DFT results

## CdMnO2 (P4/mmm, tetragonal)
r2SCAN+U results
magnetic moment: 0.00 μB/atom

## Zr3Pd4Cd (Im-3m)
r²SCAN results
magnetic moment: 0.00 μB/atom

## K3MnO3 (P2_1/c, monoclinic)
r2SCAN+U results
magnetic moment: 0.00 μB/atom

## NbO2I (Pnma)
HSE06+D3 results
magnetic moment: 0.00 μB/atom

## CoB (P213)
PBE results
magnetic moment: 0.00 μB/atom

## Rb2LiCuCl6 (Fm-3m, cubic)
r²SCAN results
magnetic moment: 0.00 μB/atom

## ErPdZn (P-62m)
PBE results
remark: 4f moments left out
magnetic moment: 0.00 μB/atom

## VO(OH)2 (C2/c, monoclinic)
r2SCAN+U results
remark: the magnetic order is undecided
magnetic moment: 0.17 μB/atom